Simulation summary

hybrid DFT (HSE06) gives the neutral v_Sr defect (6-fold site) in Sr₃VSi₂O₈ (P3̄m1) (42 atoms per supercell) a computed energy of the lowest unoccupied state relative to the highest occupied state of 1.830 eV, a total spin magnetic moment of the cell of 7 μB and a highest spin moment of any atom of 2.406 μB.
optPBE-vdW gives the Bi_Sr defect in BaSr₂Sc₂O₆ (I4/mmm) (1 of 6 replaced) a computed energy of the lowest unoccupied state relative to the highest occupied state of 0.000 eV.
rev-vdW-DF2 predicts that Ru substituting for Ca in CaWO4 (I41/a) (10% Ru) has a computed energy of the lowest unoccupied state relative to the highest occupied state of 0.464 eV.
hybrid DFT (HSE06) predicts that Ta₃Nb₃AsP₅ (P1) has a computed energy of the lowest unoccupied state relative to the highest occupied state of 0.000 eV.
hybrid DFT (HSE06) predicts that the neutral v_P defect in MgMnVP₂O₈F₂ (P1̄) (30 atoms per supercell) has a computed energy of the lowest unoccupied state relative to the highest occupied state of 1.151 eV and a total spin magnetic moment of the cell of 7 μB.
vdW-DF-C09 predicts that Ga₅NPAs₃ (Imm2) has a computed energy of the lowest unoccupied state relative to the highest occupied state of 0.143 eV.
MS0 gives the B_Sn defect in CdI2-type stannic selenide (1 of 9 replaced) a computed energy of the lowest unoccupied state relative to the highest occupied state of 0.000 eV.
r²SCANh gives AgFeZr2F11 (C2/m) a computed energy of the lowest unoccupied state relative to the highest occupied state of 2.840 eV and a highest spin moment of any atom of 3.609 μB.
HISS predicts that a neutral F vacancy in NiRhF6 (R-3) (32-atom cell) has a computed energy of the lowest unoccupied state relative to the highest occupied state of 1.707 eV, a total spin magnetic moment of the cell of 11 μB and a highest spin moment of any atom of 1.809 μB.
DFT (LDA) gives the P_Te defect in ordered AgInSe₁.₅Te₀.₅ (C2) (1 of 4 replaced) a computed energy of the lowest unoccupied state relative to the highest occupied state of 0.000 eV.
DFT (r2SCAN) gives the neutral Liᵢ defect in ordered InP₀.₆₂₅Sb₀.₃₇₅ (Cm) (32 atoms per supercell) a computed energy of the lowest unoccupied state relative to the highest occupied state of 0.000 eV.
hybrid DFT (HSE06) predicts that the neutral v_O defect (site 1 of 2) in MgV₂HfO₆ (R3) (40 atoms per supercell) has a computed energy of the lowest unoccupied state relative to the highest occupied state of 1.017 eV, a total spin magnetic moment of the cell of 16 μB and a highest spin moment of any atom of 1.698 μB.
DFT (LDA) predicts that the Br_N defect (site 2 of 2) in 413 MAX phase Ti₄AlN₃ (with 16.7% bromine) has a computed energy of the lowest unoccupied state relative to the highest occupied state of 0.000 eV.
rVV10 gives Mg substituting for Cu in orthorhombic CuGeO3 (Pmma) (12.5% Mg) (remark: not the ground state) a computed energy of the lowest unoccupied state relative to the highest occupied state of 0.164 eV.
DFT-PBEsol predicts that K₂PdF₃Cl (Amm2) has a computed energy of the lowest unoccupied state relative to the highest occupied state of 1.370 eV.
DFT (r2SCAN) predicts that Ga₆Al₂NP₇ (Cm) has a computed energy of the lowest unoccupied state relative to the highest occupied state of 0.092 eV.
hybrid DFT (HSE06) gives the Ti_Ta defect in TaNb₅As₂P₄ (P1) (1 of 4 replaced) a computed energy of the lowest unoccupied state relative to the highest occupied state of 0.000 eV.
DFT (LDA) predicts that the neutral Au_Ga defect (next to 1 Au and 4 Te) in AuGaTe₂ (P1) (32 atoms per supercell) has a computed energy of the lowest unoccupied state relative to the highest occupied state of 0.045 eV.
hybrid DFT (HSE06) predicts that Cl substituting for O in BaTaRhO6 (P312) (16.7% Cl) has a computed energy of the lowest unoccupied state relative to the highest occupied state of 1.766 eV, a total spin magnetic moment of the cell of 1 μB and a highest spin moment of any atom of 0.584 μB.
MS-B86bl predicts that the Ga_Pb defect (next to 4 Se and 2 Te) in Pb₃SnSe₃Te (Amm2) (1 of 12 replaced) has a computed energy of the lowest unoccupied state relative to the highest occupied state of 0.000 eV.
BEEF-vdW gives N substituting for O (site 2 of 7) in BaCdP2O7 (P-1) (1 in 28) a computed energy of the lowest unoccupied state relative to the highest occupied state of 0.889 eV.
HSE03 gives the I_Se defect in ordered MoSSe₀.₅Te₀.₅ (P6̄m2) (1 of 6 replaced) a computed energy of the lowest unoccupied state relative to the highest occupied state of 0.000 eV, a total spin magnetic moment of the cell of 0.999 μB and a highest spin moment of any atom of 0.257 μB.
DFT (LDA) predicts that P substituting for Se (site 3 of 4) in Cd2HgSe2Te (Cm) (1 in 12) has a computed energy of the lowest unoccupied state relative to the highest occupied state of 0.000 eV.
HSE06+D3(BJ) gives the Se_Br defect in NbOCl₂Br (C2) (1 of 6 replaced) a computed energy of the lowest unoccupied state relative to the highest occupied state of 1.548 eV, a total spin magnetic moment of the cell of 1 μB and a highest spin moment of any atom of 0.618 μB.